Simulation summary

Formula, Space group, Case, Method, Remark, Result, measured
orthorhombic AgCuGa2, "Pmm2, no. 25", -, r²SCAN+rVV10, -, density of electronic states g(E) within roughly 0.2 eV on either side of the Fermi level 0.239 states/eV per atom; average electron speed at the Fermi level 9.322 10⁵ m/s, -
monoclinic TlAu2Sb, "Pm, no. 6", -, PBEsol, -, formation energy per atom -0.03 eV/atom, -
tetragonal LaMnSi3, "I4mm, no. 107", -, LDA, -, density of electronic states g(E) within roughly 0.2 eV on either side of the Fermi level 0.591 states/eV per atom, -
PdNi2Ga, P4/mmm, "+1.6% biaxial strain in the (110) plane, other dimensions held", revTPSS, -, density of electronic states g(E) within roughly 0.2 eV on either side of the Fermi level 0.771 states/eV per atom; average electron speed at the Fermi level 2.714 10⁵ m/s; spin polarisation in the vicinity of the Fermi level -60.96 %; maximum site-projected spin moment 0.406 Bohr magnetons, -
B2 MnRh, -, -, SevenNet-l3i5 (machine-learned potential), not the ground state, ω_max(Γ) of the simulation cell 189.6 1/cm, -
tetragonal CuAlO2, "I-42d, no. 122", -, MACE-MPA-0 (machine-learned potential), -, lowest q = 0 optical phonon frequency ν_opt (minus sign if imaginary) 51.96 1/cm, -
tetragonal ZrTi2GeO8, "I-4, no. 82", -, SG4, -, volume 10.0 Å³ per atom, -
hexagonal Ag3Sn, "P63/mmc, no. 194", -, AM05, -, formation energy per atom -0.05 eV/atom, Ag3Sn (Pmmn): formation enthalpy -16.8 kJ/mol (298 K)
PdNiTe4, P2/m, -, HSE06+D3(BJ), -, formation energy per atom -0.39 eV/atom, -
monoclinic Cd3SSeTe, "Cm, no. 8", -, mBEEF, -, volume 30.0 Å³ per atom, -
In4AlP5, I-4, -, LDA, -, volume 23.7 Å³ per atom, -
tetragonal ScAlIr2, "P4/mmm, no. 123", -, PET-OMAD-S (machine-learned potential), -, elastic Debye temperature θD 380.4 K, -
orthorhombic Ni5Tl, "Cmmm, no. 65", -, PBEsol+SOC, -, density of electronic states g(E) within roughly 0.2 eV on either side of the Fermi level 1.497 states/eV per atom; maximum site-projected spin moment 0.326 Bohr magnetons; maximum magnitude of the site-projected orbital moment 0.035 Bohr magnetons, -
rhombohedral ordered ZnAl1.5Ga0.5O4, "R-3m, no. 166", -, PBEsol, -, average high-frequency dielectric constant 3.666; static refractive index n(0) averaged over directions 1.915; birefringence (ne − no) 0.030, -
cubic Ba3MgO, "Pm-3m, no. 221", -, SevenNet-0 (machine-learned potential), -, incompressibility 35 GPa, -
monoclinic BaSe3, "C2/m, no. 12", -, PBEsol, doubtful, energy relative to the P-421m phase 56.58 meV atom⁻¹, -